When the reaction SiH3Cl(g) → SiH3* + Cl* (dissociative adsorption) at two neighbouring atoms of a step's edge (bare C and bare C) on otherwise H-covered 4H-SiC(0001) with bilayer steps (2.62 nm² cell) is calculated with r2SCAN+rVV10, the Si-C bond length of the newly formed bond in the product is 1.92 Å and the Cl-C bond length of the newly formed bond in the product is 1.84 Å.